DFT (r2SCAN) run on Hf3Zr3Mo4N6S8Br3F3 (space group P3, trigonal) finished: formation energy = -1.77 eV/atom
DFT (r2SCAN) run on KCa2Ta3O10 (space group P21/c, monoclinic) finished: weighted surface energy γ̄ (Wulff shape) = 0.54 J m-2, relative area of the most exposed facet family in the Wulff construction = 68 %, flatness of the equilibrium crystal habit = 3.94, crystal elongation from the Wulff construction = 1.02, equilibrium morphology sphericity = 0.65, formation energy at a particle size of 5 nm = -3.092 eV/atom
a hydrogen-like model (on r²SCAN's band mass) run on Ac2S3 (space group Pnma), S vacancy (remark: a hydrogen-like estimate) finished: donor level below the CBM (HSE06) = 0.02 eV, ΔE between deepest V_anion level and nearest band edge (HSE06) = 0.08 eV
DFT (PBEsol) run on BaO (space group P63/mmc) finished: calculated smallest valence-to-conduction band separation at the same k-point = 2.34 eV [observed: BaO (NaCl type, Fm-3m): smallest direct gap 3.98 eV (single crystal, 2 K, direct gap at X point)]
DFT (r2SCAN) run on Cu3Zr8N8S6 (space group R-3m) finished: magnetic moment = 0.00 μB/atom
DFT (r2SCAN) run on Co2Ni3P3 (space group I4/mmm, tetragonal) finished: shear modulus = 66 GPa, Young's modulus of elasticity = 178 GPa
DFT (r2SCAN) run on Ca5Ti2N6 (space group C2/m) finished: formation energy = -1.40 eV/atom
r²SCAN+rVV10 run on Mg6AsPN2 (space group Imm2, orthorhombic) finished: formation energy = -0.92 eV/atom
DFT (r2SCAN) run on Cs16TlAg8Bi7Cl48 (space group Fm-3m, cubic), (100) facet finished: specific surface energy = 0.23 J m-2
DFT (r2SCAN) run on Hf3Zr6Pb2C6 (space group P-31m, trigonal), He_i defect (remark: in a cell of 17 atoms) finished: binding energy for single-He insertion = -0.74 eV, volume change on inserting one He atom = 3.1 Å³
DFT (r2SCAN) run on La2O3 (lanthanum(III) oxide) (space group R-3m, rhombohedral) finished: shear modulus = 36 GPa, Young's modulus of elasticity = 98 GPa
r²SCAN+rVV10 run on In (indium) (space group P-3m1, trigonal) finished: theoretical density = 6.90 g/cm^3, energy above the convex hull of competing phases = 45 meV/atom, atomization energy per atom = 2.60 eV/atom, total density of states (TDOS) at EF = 0.43 per eV per atom [observed: In (distorted fcc, I4/mmm): density 7.3 g/cm³; In (tetragonal, I4/mmm): cohesive energy 2.52 eV per atom]